We ran DFT (r2SCAN) on VRh4Pt2 (space group C2/m) and found that its interband ε2 at 0.5 eV is 222, its interband ε2 at 0.75 eV is 154, its interband ε2 at 1 eV is 106, its interband ε2 at 1.25 eV is 78, its interband ε2 at 1.5 eV is 69 and its interband ε2 at 2 eV is 38. When ZrNb3Sn2C2 (space group P3m1) is calculated with DFT (r2SCAN), the interband ε2 at 0.5 eV is 52, the interband ε2 at 0.75 eV is 46, the interband ε2 at 1 eV is 37, the interband ε2 at 1.25 eV is 26, the interband ε2 at 1.5 eV is 19 and the interband ε2 at 2 eV is 16. When CaMg5 (space group Cmmm) is calculated with DFT (r2SCAN), the interband ε2 at 3 eV is 3.9 and the interband ε2 at 5 eV is 1.5. When Sr2PdZnN (space group P21/m) is calculated with DFT (r2SCAN), the interband ε2 at 3 eV is 7.9 and the interband ε2 at 5 eV is 3.3. We ran DFT (r2SCAN) on Ru3P2 (space group P-3m1) and found that its interband ε2 at 3 eV is 18 and its interband ε2 at 5 eV is 11. We ran DFT (r2SCAN) on KPuN2 (space group R-3m) and found that its interband ε2 at 3 eV is 6.6 and its interband ε2 at 5 eV is 4.6. When Zr4Te5Se (space group C2/m) is calculated with r2SCAN+rVV10, the interband ε2 at 0.5 eV is 8.3, the interband ε2 at 0.75 eV is 6.8, the interband ε2 at 1 eV is 14, the interband ε2 at 1.25 eV is 24, the interband ε2 at 1.5 eV is 27 and the interband ε2 at 2 eV is 16. We ran DFT (r2SCAN) on YPd9Zn2 (space group P4/mmm) and found that its interband ε2 at 0.5 eV is 111, its interband ε2 at 0.75 eV is 45, its interband ε2 at 1 eV is 27, its interband ε2 at 1.25 eV is 20, its interband ε2 at 1.5 eV is 19 and its interband ε2 at 2 eV is 19. We ran DFT (r2SCAN) on Rh4Zn3In (space group R-3m) and found that its interband ε2 at 0.5 eV is 24, its interband ε2 at 0.75 eV is 16, its interband ε2 at 1 eV is 14, its interband ε2 at 1.25 eV is 12, its interband ε2 at 1.5 eV is 12 and its interband ε2 at 2 eV is 16. When MgHfRhIr (space group F-43m) is calculated with DFT (r2SCAN), the interband ε2 at 0.5 eV is 121, the interband ε2 at 0.75 eV is 78, the interband ε2 at 1 eV is 55, the interband ε2 at 1.25 eV is 37, the interband ε2 at 1.5 eV is 24 and the interband ε2 at 2 eV is 10. When Nb3C2P (space group P63/mmc) is calculated with DFT (r2SCAN), the interband ε2 at 3 eV is 11 and the interband ε2 at 5 eV is 11. We ran DFT (r2SCAN) on BaZn2GaSi (space group I4mm) and found that its interband ε2 at 3 eV is 20 and its interband ε2 at 5 eV is 6.1. When La2YGaN (space group P4/mmm) is calculated with DFT (r2SCAN), the interband ε2 at 3 eV is 10 and the interband ε2 at 5 eV is 8.9. When Ti2Ni-type Mg2Pd is calculated with DFT (r2SCAN), the interband ε2 at 0.5 eV is 128, the interband ε2 at 0.75 eV is 56, the interband ε2 at 1 eV is 31, the interband ε2 at 1.25 eV is 17, the interband ε2 at 1.5 eV is 11 and the interband ε2 at 2 eV is 9.8. We ran DFT (r2SCAN) on LaSc5Ru6 (space group Immm) and found that its interband ε2 at 0.5 eV is 97, its interband ε2 at 0.75 eV is 77, its interband ε2 at 1 eV is 41, its interband ε2 at 1.25 eV is 25, its interband ε2 at 1.5 eV is 16 and its interband ε2 at 2 eV is 16. We ran DFT (r2SCAN) on Sr2CaCu2 (space group P4/mbm) and found that its interband ε2 at 0.5 eV is 71, its interband ε2 at 0.75 eV is 51, its interband ε2 at 1 eV is 42, its interband ε2 at 1.25 eV is 27, its interband ε2 at 1.5 eV is 16 and its interband ε2 at 2 eV is 7.4. We ran DFT (r2SCAN) on Mg3VIr4 (space group P4/mmm) and found that its interband ε2 at 0.5 eV is 27, its interband ε2 at 0.75 eV is 17, its interband ε2 at 1 eV is 27, its interband ε2 at 1.25 eV is 33, its interband ε2 at 1.5 eV is 30 and its interband ε2 at 2 eV is 29. We ran DFT (r2SCAN) on Pd5Pt5Cu2 (space group C2/m) and found that its interband ε2 at 3 eV is 11 and its interband ε2 at 5 eV is 4.5. We ran DFT (r2SCAN) on Zr3Pt4Zn2 (space group C2/m) and found that its interband ε2 at 0.5 eV is 58, its interband ε2 at 0.75 eV is 53, its interband ε2 at 1 eV is 39, its interband ε2 at 1.25 eV is 31, its interband ε2 at 1.5 eV is 25 and its interband ε2 at 2 eV is 18. We ran r2SCAN+rVV10 on Ba2Cu2SbP (space group P-6m2) and found that its interband ε2 at 3 eV is 7.8 and its interband ε2 at 5 eV is 7.6. When CaYAgIn (space group F-43m) is calculated with DFT (r2SCAN), the interband ε2 at 3 eV is 12 and the interband ε2 at 5 eV is 5.5. When Ba2SrB18 (space group P4/mmm) is calculated with DFT (r2SCAN), the interband ε2 at 3 eV is 5.7 and the interband ε2 at 5 eV is 7.4. When Ru2MnAl (space group P4/mmm) is calculated with DFT (r2SCAN), the interband ε2 at 0.5 eV is 53, the interband ε2 at 0.75 eV is 42, the interband ε2 at 1 eV is 31, the interband ε2 at 1.25 eV is 32, the interband ε2 at 1.5 eV is 30 and the interband ε2 at 2 eV is 19. We ran DFT (r2SCAN) on Y3CuAl5 (space group P-62m) and found that its interband ε2 at 0.5 eV is 51, its interband ε2 at 0.75 eV is 26, its interband ε2 at 1 eV is 26, its interband ε2 at 1.25 eV is 27, its interband ε2 at 1.5 eV is 31 and its interband ε2 at 2 eV is 26. When CaLaRhGa (space group Amm2) is calculated with DFT (r2SCAN), the interband ε2 at 3 eV is 10 and the interband ε2 at 5 eV is 4.4. We ran r2SCAN+rVV10 on KPb2Cl6 (space group P42/mnm) and found that its interband ε2 at 0.5 eV is 0.68, its interband ε2 at 0.75 eV is 1.4, its interband ε2 at 1 eV is 1.3, its interband ε2 at 1.25 eV is 0.65, its interband ε2 at 1.5 eV is 0.50 and its interband ε2 at 2 eV is 1.3. We ran DFT (r2SCAN) on TiMnFeSb (space group F-43m) and found that its interband ε2 at 3 eV is 12 and its interband ε2 at 5 eV is 10. When Sc6Zn5Ga (space group Cmmm) is calculated with DFT (r2SCAN), the interband ε2 at 0.5 eV is 6.7, the interband ε2 at 0.75 eV is 3.0, the interband ε2 at 1 eV is 5.7, the interband ε2 at 1.25 eV is 16, the interband ε2 at 1.5 eV is 26 and the interband ε2 at 2 eV is 19. We ran DFT (r2SCAN) on LaNi2Au3 (space group Imm2) and found that its interband ε2 at 0.5 eV is 41, its interband ε2 at 0.75 eV is 57, its interband ε2 at 1 eV is 57, its interband ε2 at 1.25 eV is 41, its interband ε2 at 1.5 eV is 31 and its interband ε2 at 2 eV is 19. When Ce3TiSb5 (space group P63/mcm) is calculated with r2SCAN+rVV10, the interband ε2 at 3 eV is 13 and the interband ε2 at 5 eV is 11. We ran DFT (r2SCAN) on Zr6AuTe2 (space group P-62m) and found that its interband ε2 at 0.5 eV is 62, its interband ε2 at 0.75 eV is 49, its interband ε2 at 1 eV is 44, its interband ε2 at 1.25 eV is 36, its interband ε2 at 1.5 eV is 30 and its interband ε2 at 2 eV is 21. We ran DFT (r2SCAN) on Sr2NiIr2 (space group Immm) and found that its interband ε2 at 3 eV is 10 and its interband ε2 at 5 eV is 6.5.